First-principles data

formula & symmetry & case & functional & remark & result \\
\hline
rock-salt RhH(100) slab & - & top layer RhH, then RhH & DFT-r2SCAN & - & half the trace of the surface stress tensor (tensile positive) 4.2 N/m \\
NiTi$_x$Mn$_{1-x}$O$_3$ (x = 0.25) & R-3, no. 148 & random solid solution & r2SCAN+U & - & average sphere-integrated spin moment magnitude per Ni atom 1.66 Bohr magnetons; average sphere-integrated spin moment magnitude per Mn atom 2.56 Bohr magnetons; average sphere-integrated spin moment magnitude per O atom 0.07 Bohr magnetons \\
Al$_2$Ge$_2$O$_7$ & C2/c, no. 15 & substitutional gallium on the germanium site (GaGe) & r2SCAN with HSE06 band edges & - & FWHM at 300 K of the luminescence from electron capture by a centre of charge 0 0.74 eV \\
Fe$_3$PdN(110) slab & Pm-3m, no. 221 & top layer 2 Fe, then FePdN & DFT-r2SCAN & - & vacuum work function 3.94 eV \\
rhombohedral β-CuSCN & - & substitutional magnesium on the copper site (MgCu), in equilibrium with the phases into which the crystal would decompose & r2SCAN with HSE06 band edges & further charges may be stable & formation energy (E$_F$ = E$_g$/2) 1.37 eV \\
cubic GaAs & - & pair made of substitutional indium on the gallium site and substitutional copper on the gallium site (InGa–CuGa) & DFT-HSE06 & - & E$_{bind}$ ((Cu$_\text{Ga}$–In$_\text{Ga}$)$^{×}$ from Cu$_\text{Ga}^{×}$ + In$_\text{Ga}^{×}$, positive means attraction) 0.04 eV; E$_{bind}$ ((Cu$_\text{Ga}$–In$_\text{Ga}$)′ from Cu$_\text{Ga}$′ + In$_\text{Ga}^{×}$, positive means attraction) 0.06 eV; E$_{bind}$ ((Cu$_\text{Ga}$–In$_\text{Ga}$)′′ from Cu$_\text{Ga}$′′ + In$_\text{Ga}^{×}$, positive means attraction) 0.01 eV \\
β-Zr$_2$O(PO$_4$)$_2$(201) slab & - & top layer O (out of ZrO), then 2 O, OP, Zr (out of ZrO) and O & DFT-r2SCAN & - & offset of occupied surface levels above the VB edge 1.32 eV; half the trace of the surface stress tensor (tensile positive) 1.2 N/m \\
Ca$_5$Bi$_3$F & I4/mcm, no. 140 & substitutional lanthanum on the calcium site (LaCa), site 4c at 0 0 0, in the growth that favours it most & r2SCAN+rVV10 with HSE06 band edges & - & formation energy (E$_F$ = E$_g$/2) 0.22 eV \\
Mg(NO$_3$)$_2$·2H$_2$O(001) slab & P2$_1$/c, no. 14 & top layer O, then a half layer of O and N & r2SCAN+rVV10 & - & offset of occupied surface levels above the VB edge 0.61 eV; half the trace of the surface stress tensor (tensile positive) 0.1 N/m \\
BaDy2PdO5 & P4/mbm & Ba vacancy & r2SCAN with HSE06 band edges & further charges may be stable & FWHM at 300 K of the luminescence from electron capture by a centre of charge -1 0.54 eV \\
CdInSbTe(01-18) slab & R3m, no. 160 & top layer CdInSbTe, then CdInSbTe, from the bulk band edges & DFT-HSE06 & - & E$_{vac}$ − E$_{VBM}$ 5.08 eV \\
ordered Ge$_{0.125}$Si$_{0.875}$ & P-43m, no. 215 & vacancy on the silicon sublattice (VSi), site 3c at 0 0.5 0.5, in the growth that favours it most & r2SCAN with HSE06 band edges & further charges may be stable & formation energy (E$_F$ = E$_g$/2) 4.07 eV \\
ZnIn2Te3Se & P1 & (001) surface, ending in half a plane of In over 2 Te and, on the other side, ending in half a plane of In over Te & r2SCAN+rVV10 & - & mean E$_{surf}$ 0.61 J m-2; offset of occupied surface levels above the VB edge 0.12 eV; azimuthally averaged mean surface stress (tensile > 0) 0.8 N/m \\
Ag$_2$Ta$_4$O$_{11}$ & R-3c, no. 167 & substitutional nitrogen on the oxygen site (NO), site 36f at 0.03 0.28 0.53 & r2SCAN with HSE06 band edges & - & acceptor ionization energy (0/1−) 1.48 eV; (0/1−) acceptor level below the conduction band 2.65 eV \\
LaGaTeO$_6$(10-12) slab & P-31c, no. 163 & top layer 2 O, then 2 O and GaTe, from the bulk band edges & DFT-HSE06 & - & conduction band minimum below the vacuum level 3.14 eV \\
Rb$_4$ThMo$_4$O$_{16}$ & C2/c, no. 15 & hydrogen in an interstitial position (H$_\text{i}$), in the growth that favours it most & r2SCAN with HSE06 band edges & - & defect formation energy ΔH$_D$,q (q = +1, E$_F$ = E$_V$) -2.38 eV; defect formation energy ΔH$_D$,q (q = 0, E$_F$ = E$_V$) 0.95 eV \\
TaVO$_5$(001) slab & P4/n, no. 85 & top layer O (out of 5 O), then Ta, 4 O (out of 5 O) and 2 V, from the bulk band edges & DFT-r2SCAN & - & E$_{vac}$ − E$_{VBM}$ 9.24 eV \\
Ti1.476Hf0.524Cu & I4/mmm & random alloy & DFT-r2SCAN & - & formation energy -0.11 eV per atom \\
KC$_6$HO$_4$Cl$_2$·2H$_2$O(011) slab & P2$_1$/c, no. 14 & top layer H (out of CHO), then O (out of CHO), H$_2$Cl (out of C$_2$H$_2$OCl), H, a half layer of O, C$_2$O (out of C$_2$H$_2$OCl), HO, CH (out of CHO), C, 2 O, HO, C$_2$HCl, CO (out of CHO) and KO & r2SCAN+rVV10 & - & out-of-plane displacement of outer hydrogen atoms (positive away from the slab centre) -1.27 angstrom \\
stannite Ag$_2$CdGeSe$_4$ & I-42m, no. 121 & germanium on the cadmium site (GeCd) & r2SCAN+rVV10 with HSE06 band edges & - & 0–0 transition energy for electron capture starting from charge state +1 0.62 eV; lattice reorganization energy λ (e⁻ capture, initial q = +1) 0.35 eV; mean phonon energy ħω for electron capture at q = +1 16 meV; lower bound on the Huang–Rhys factor S for electron capture in charge state +1 21.2; classical electron capture barrier for charge state +1 0.05 eV \\
Sr$_4$MnTiO$_8$ & Cmmm, no. 65 & Mn_Ti + Ti_Mn antisite pair, charge: 0 & r2SCAN+U & - & energy cost of swapping two nearby atoms 0.25 eV \\
chalcopyrite BeSiN2 & I-42d & (102) surface, ending in BeSiN2 over BeSiN2 & DFT-r2SCAN & - & specific surface energy 2.87 J m-2 \\
Ba2Mg(BO3)2 & R-3m & Al on Mg's site, in the growth that favours it most & r2SCAN with HSE06 band edges & - & defect formation energy ΔH$_D$,q (q = +1, E$_F$ = E$_V$) -2.90 eV; defect formation energy ΔH$_D$,q (q = -1, E$_F$ = E$_V$) 7.02 eV \\
Sr$_3$In$_2$P$_4$ & Pnnm, no. 58 & vacancy on the indium sublattice (VIn), in the growth that favours it most & r2SCAN+rVV10 with HSE06 band edges & - & defect formation energy ΔH$_D$,q (q = +3, E$_F$ = E$_V$) 1.59 eV; defect formation energy ΔH$_D$,q (q = +2, E$_F$ = E$_V$) 1.45 eV; defect formation energy ΔH$_D$,q (q = +1, E$_F$ = E$_V$) 1.57 eV; defect formation energy ΔH$_D$,q (q = -1, E$_F$ = E$_V$) 3.38 eV; defect formation energy ΔH$_D$,q (q = -2, E$_F$ = E$_V$) 4.24 eV; defect formation energy ΔH$_D$,q (q = -3, E$_F$ = E$_V$) 5.13 eV \\